With PBEsol, we obtain for the (100) surface of Sc2MnRh3 [Cmmm] (8.7 Å film) a net magnetic moment μ of 0.71 μ_B/atom.

Calculations on neutral interstitial arsenic (Asᵢ) in Hg₂AsCl₂ [C2/m, #12] (40 atoms/cell) with HSE06 yield a calculated maximum gap around the Fermi energy of 1.429 eV and a calculated energy gap between occupied and unoccupied states of 0.000 eV.

With PET-OMat-S (machine-learned potential), we obtain for Hg₂MgZn₇Se₂Te₈ [Cm, #8] a heat of formation of -0.48 eV per atom.

Calculations on La₃CrAl₃Ge₂ [P6̄2m, #189] with PBEsol yield a mean atomic volume of 21.8 Å3/atom.

With r2SCAN, we obtain for a calcium atom occupying a silver lattice site (CaAg) in AgCu₂PS₄ [Pmn2₁, #31] (sublattice concentration 1/4) a calculated maximum gap around the Fermi energy of 0.723 eV and a calculated energy gap between occupied and unoccupied states of 0.000 eV.

Calculations on a neutral nitrogen vacancy (VN) in BaCuN [P4₂/mmc, #131] (supercell size: 24 atoms, reference: pure elements) with PET-OMAD-S+D3(BJ) (machine-learned potential) yield a ΔEf of 2.12 eV.

With PET-OMAD-S+D3(BJ) (machine-learned potential), we obtain for AgAl₄InSe₈ [P4̄2m, #111] a maximum zone-centre vibrational frequency of the computational cell of 416.7 cm-1 and an energy of mixing ΔE_mix (reference states: AgIn₅Se₈ and AgAl₅Se₈, both in space group P4̄2m) of -2.845 meV atom⁻¹.

Calculations on Ti₂TeSe₆ [C2/m, #12] with rVV10 yield a heat of formation of -0.68 eV per atom.

Calculations on CoNi₃Al₄ [P4/mmm, #123] with optB88-vdW yield a D(E) averaged from about 0.4 eV below to about 0.4 eV above EF of 0.493 states/eV per atom, a spin polarization around the Fermi energy of -3.51 % and a maximum local spin moment of 0.515 Bohr magnetons.

Calculations on Mn₈FeCoPt₆ [Fmmm, #69] with vdW-DF2 (remark: not the ground state) yield a D(E) averaged from about 0.4 eV below to about 0.4 eV above EF of 0.861 states/eV per atom, a spin polarization around the Fermi energy of 12.54 % and a maximum local spin moment of 3.540 Bohr magnetons.

Calculations on orthorhombic antiperovskite Ba₃SiO (001) (film thickness 3.7 Å) with PET-OMat-S (machine-learned potential) yield a surface energy of 0.41 J/m2.

With MS1, we obtain for neutral antisite silicon on the tin sublattice (SiSn) (site 4 of 5) in ordered Sn₀.₅Ge₀.₄Si₀.₁ [Cm, #8] (supercell size: 30 atoms, reference: pure elements) (remark: doubtful: it includes the strain energy of another functional's geometry) a ΔEf of 0.35 eV.